First-principles data

* Ga3La4Zn (001) (I4/mmm, No. 139), terminated by 2 La, with 2 Ga beneath: r2SCAN work function φ 3.18 eV
* RbBe2P3O10 (C2/c), Ga on Be's site: r²SCAN with HSE06 band edges ZPL for capture of a valence-band hole (initial charge state -1) 4.73 eV, structural relaxation energy after a defect of charge -1 captures a hole 1.73 eV, avg. phonon energy (h⁺ capture at q = -1) 63 meV, classical hole capture barrier (q = -1) 1.30 eV, photoluminescence peak energy for radiative recombination of a valence-band hole with the defect in charge state -1 3.00 eV, PL band width W(300 K) for hole capture by the -1 state 0.85 eV
* scheelite-type potassium tetraoxotechnetate(VII), (110) surface plane, O-terminated, with O beneath, from the bulk band edges: HSE06 valence band maximum below the vacuum level 8.76 eV
* AsInLi4O6 (C2, No. 5), V_O center, 4c site (0.22, 0.15, 0.28): r²SCAN with HSE06 band edges (remark: further charges may be stable) trap level E_t − E_v (+2/0) 2.61 eV, trap depth E_c − E_t (+2/0) 2.28 eV, trap level E_t − E_v (0/−1) 4.35 eV, trap depth E_c − E_t (0/−1) 0.54 eV, trap level E_t − E_v (−1/−2) 4.37 eV, trap depth E_c − E_t (−1/−2) 0.52 eV
* Al2Sn(BO3)2F2 (I41/amd), In on Sn's site: r²SCAN with HSE06 band edges emission bandwidth at room temperature for electron capture by a center of charge 0 0.71 eV
* 15R-zinc(II) sulfide, Cu_Zn center, 3a site (0, 0, 0), most favorable growth conditions for the defect: r²SCAN with HSE06 band edges (remark: further charges may be stable) formation energy in the 0 charge state with the Fermi level at the valence band maximum 0.55 eV, formation energy in the -1 charge state with the Fermi level at the valence band maximum 1.75 eV
* calcium molybdenum oxide (101) (I41/amd, No. 141), Ca-terminated, with 2 O beneath, from the bulk band edges: HSE06 electron affinity (EA) 2.12 eV
* Ba2GaO5Sc (011) (Imma, No. 74), terminated by a half layer of Sc, with O beneath, from the bulk band edges: r2SCAN electron affinity (EA) 0.26 eV
* β-Si3N4 (P63/m), Ge on Si's site next to interstitial H: r2SCAN trap level E_t − E_v (+1/−1) 2.32 eV
* stannite Cu2CdGeSe4 (I-42m), (110) surface, ending in Se over 2 Cu, from the bulk band edges: r2SCAN valence band maximum below the vacuum level 5.57 eV
* Cu2MgSSe3Si (Cm, No. 8), Al_Si center, under the most favorable growth conditions for the defect: r²SCAN with HSE06 band edges defect formation energy at mid-gap 0.01 eV
* Ag2Au3Ga2 (C2/m), (101) surface, ending in Ga over AgAu: r2SCAN work function φ 4.70 eV